{"compound": "TaCo3Si5", "space_group": "Imm2", "method": "MS-PBEl", "remark": "doubtful: it includes the strain energy of another functional's geometry", "formation energy [eV atom⁻¹]": -0.36}
{"compound": "Hg2Zn2Se3Te", "space_group": "C2", "method": "PET-OMAD-S (machine-learned potential)", "remark": "without LO-TO splitting", "highest optical phonon frequency at Γ [cm-1]": 213}
{"compound": "ordered In0.75Ga0.25Sb", "space_group": "I-42m", "system": "-2% uniaxial strain along [110]", "method": "DFT (PBEsol)", "calculated electronic band gap [eV]": 0.00}
{"compound": "ordered In0.5Al0.5Se", "space_group": "R-3m", "method": "optB88-vdW", "bulk elastic modulus [GPa]": 48}
{"compound": "Ba2AlSnP", "space_group": "P21/m", "method": "DFT (PBEsol)", "V/N [Å³/atom]": 33.7}
{"compound": "WCrSi3C5", "space_group": "P3m1", "method": "PET-OMat-S (machine-learned potential)", "formation energy [eV atom⁻¹]": 0.16}
{"compound": "MnN", "space_group": "I4/mmm", "system": "-1% biaxial strain in the (001) plane", "method": "DFT-LDA", "DOS near E_F (about ±0.4 eV) [states/eV per atom]": 0.818, "largest single-site spin moment (m_max) [Bohr magnetons]": 2.257, "MAE (positive for easy axis) [meV atom⁻¹]": 0.121, "magnetocrystalline anisotropy energy density (positive for an easy axis) [MJ/m³]": 2.444, "atomic orbital magnetic moment (most magnetic element) [Bohr magnetons]": -0.003, "energy relative to the unstrained structure [meV atom⁻¹]": 3.081, "experiment": "unstrained MnN (θ, tetragonally distorted rocksalt, I4/mmm): ordered moment = 3.3 μB (for Mn, 298 K, neutron powder diffraction)"}
{"compound": "Cd4Hg4Se7Te", "space_group": "Pmm2", "method": "DFT-LDA", "remark": "doubtful: it includes the strain energy of another functional's geometry", "formation energy [eV atom⁻¹]": -0.30}
{"compound": "K2GeI6", "space_group": "I4/m", "method": "TPSSh", "calculated minimum vertical band gap [eV]": 0.914}
{"compound": "In3GaAs2Sb2", "space_group": "Pmm2", "method": "r2SCAN meta-GGA", "bulk elastic modulus [GPa]": 53}
{"compound": "Ta5VCr2", "space_group": "I4/mmm", "system": "+3% biaxial strain in the (110) plane", "method": "HSE06 hybrid DFT", "V/N [Å³/atom]": 16.4}
{"compound": "Ti7Cr6", "space_group": "R-3m", "method": "SevenNet-l3i5 (machine-learned potential)", "bulk elastic modulus [GPa]": 165}
{"compound": "TiRhCo2", "space_group": "P4/mmm", "method": "DFT (PBEsol)", "Debye temperature from elastic constants [K]": 528.1}
{"compound": "Hf2AgAs4", "space_group": "P-4m2", "method": "PET-MAD-S 1.6 (machine-learned potential)", "formation energy [eV atom⁻¹]": -0.63}
{"compound": "PbRuO3", "space_group": "P21/m", "system": "at 2 GPa", "method": "mTASK", "remark": "doubtful", "directionally averaged hole effective mass (harmonic mean) [m_0]": 0.722}
{"compound": "VH4", "space_group": "C2/c", "system": "on the lattice of SnH4", "method": "rev-vdW-DF2", "DOS near E_F (about ±0.2 eV) [states/eV per atom]": 0.990, "electron spin polarization in an energy window around E_F [%]": 100, "largest single-site spin moment (m_max) [Bohr magnetons]": 1.048}